First-principles data

## 4H-SiC, vanadium on the silicon site complexed with phosphorus on the carbon site, lowest-energy structure taken separately for each charge
r2SCAN meta-GGA results
remark: not checked against measurements
(+/0) CTL above the VBM: 1.28 eV
pressure derivative of the (+1/0) level position above the valence-band maximum: 10 meV/GPa
pressure derivative of the (+1/0) level depth below the conduction-band minimum: -8 meV/GPa

## ZnInGaO₄ (No. 160), point defect Ir_Ga
HSE06 hybrid DFT results
remark: spin-orbit coupling matters here, and is left out; less sure for a partly filled d or f shell; a charge may not be stable; the carriers may be the host's own; the host's gap may be too narrow
(3+/2+) CTL above the VBM: 0.05 eV

## MgZnSe₂ (No. 115), point defect Sn_Zn, ordered phase of the alloy
r²SCAN+rVV10 with HSE06 band edges results
remark: the host's gap may be too narrow
(2+/+) CTL above the VBM: 1.20 eV
(2+/+) CTL below the CBM: 1.75 eV
(+/0) CTL above the VBM: 1.59 eV
(+/0) CTL below the CBM: 1.35 eV

## low quartz (SiO₂), Fᵢ–Hf_Si, N↑ − N↓ equivalent to 1 μB at q = 0 and 0 μB at q = -1, higher-lying local minimum at q = 0
DD-r²SCAN results
(0/-) CTL above the VBM: 3.47 eV
(0/-) CTL below the CBM: 7.11 eV

## alpha-Al₂O₃, Hᵢ–Ga_Al, N↑ − N↓ equivalent to 0 μB at q = +1 and 1 μB at q = 0, higher-lying local minimum at q = +1
r2SCAN meta-GGA results
remark: one charge is never the lowest (negative U); this method missed its lab check
(+/0) CTL above the VBM: 4.99 eV
(+/0) CTL below the CBM: 2.16 eV

## wurtzite AlN, point defect Pd_Al, N↑ − N↓ equivalent to 1 μB at q = -2 and 0 μB at q = -3
DD-r²SCAN results
(2-/3-) CTL above the VBM: 5.04 eV
(2-/3-) CTL below the CBM: 1.61 eV

## inverse spinel Zn₂SnO₄ (No. 91), point defect As_O, 8d lattice site, coordination shell of 3 zinc and 1 tin atoms, mean neighbour distance 2.04 Å
G0W0 from r²SCAN + r²SCAN relaxation energies results
remark: a charge may not be stable; the host's gap may be too narrow; not converged with the cell's size; not checked against measurements
(2+/+) CTL above the VBM: 2.29 eV

## Pb substituting for Se in free-standing monolayer 2H-MoSe₂
rev-vdW-DF2 results
remark: such values missed their lab check
(-/2-) CTL above the VBM: 1.94 eV
(-/2-) CTL below the CBM: -0.45 eV
defect level ε(-1/-2) with respect to the vacuum level: -3.59 eV

## monoclinic HfO2 (P21/c), Si on Hf's site next to interstitial H, net spin 1 μB at charge 0 and 0 μB at charge -1
r2SCAN meta-GGA results
remark: one charge is never the lowest (negative U); this method missed its lab check
(0/-) CTL above the VBM: 1.64 eV
(0/-) CTL below the CBM: 2.94 eV

## alpha-Ge, C_Ge–As_Ge, N↑ − N↓ equivalent to 1 μB at q = 0 and 0 μB at q = -1
r2SCAN meta-GGA results
remark: the pair isn't bound at some charges; this method missed its lab check
(0/-) CTL above the VBM: 0.40 eV
(0/-) CTL below the CBM: 0.05 eV

## Pb₂ZrTiO₆ (No. 160), point defect Rh_Zr
r²SCAN with HSE06 band edges results
remark: less sure for a partly filled d or f shell; the host's gap is unsure
(2+/+) CTL above the VBM: 0.69 eV
(2+/+) CTL below the CBM: 3.19 eV
(-/5-) CTL above the VBM: 2.90 eV
(-/5-) CTL below the CBM: 0.98 eV

## Si2CN4 (Aea2), Bi on C's site
G0W0 from r²SCAN + r²SCAN relaxation energies results
remark: spin-orbit coupling matters here, and is left out; the carriers may be the host's own; a charge may not be stable; the host's gap may be too narrow; not converged with the cell's size; not checked against measurements
(-/2-) CTL above the VBM: 5.22 eV